Calculated properties

r²SCAN run on Ta5 W3 (Cmmm) finished: DOS at EF with SOC = 0.93 per eV per atom, atomization energy per atom with SOC = 7.61 eV per atom
r²SCAN run on Zr2Ir3Pt3 (Pmmm) finished: number of 4d electrons per zirconium atom in filled states = 3.0, EF-referenced center of mass of the occupied Zr 4d partial DOS = -3.61 eV, number of 5d electrons per iridium atom in filled states = 8.0, EF-referenced center of mass of the occupied Ir 5d partial DOS = -3.05 eV, number of 5d electrons per platinum atom in filled states = 8.8, EF-referenced center of mass of the occupied Pt 5d partial DOS = -4.03 eV
r²SCAN run on Zr2TiNi3PdAs4 (Pm) finished: mean atomic volume = 16 Å3/atom
HSE06 run on Ra2CmO4 (Pbam) finished: calculated smallest direct band-gap energy Eg,dir = 1.77 eV, calculated Eg (with SOC) = 1.76 eV
r²SCAN run on Ac1 As1 O2 Zr1 (Cmcm) finished: average Bader charge of Ac = 2.22 e, average Bader charge of Zr = 2.14 e, average Bader charge of As = -1.55 e, average Bader charge of O = -1.40 e
r²SCAN run on Cu1 Fe2 Rh5 (I4/mmm) finished: magnetic moment per atom = 1.2 μ_B/atom
r²SCAN run on Hf3 Rh1 S6 (R-3) finished: magnetic moment per atom = 0.0 μ_B/atom
r2SCAN+U+rVV10 run on As1 I6 Tl1 V1 (P312) finished: energy separation to the next valence band of the same spin = 0.01 eV